Calculated properties

Pb8Se3Te2S3 [P2/m] by LAK (remark: doubtful: the cell and its end members may not have kept one structure) → ΔE_mix vs. P2/m Pb8Se3Te5 and P2/m Pb8Se3S5 34.57 meV atom⁻¹
Pb8Se3TeS4 [Pm] by LDA (remark: doubtful: it includes the strain energy of another functional's geometry) → ΔE_mix vs. P2/m Pb8Se3Te5 and P2/m Pb8Se3S5 14.65 meV atom⁻¹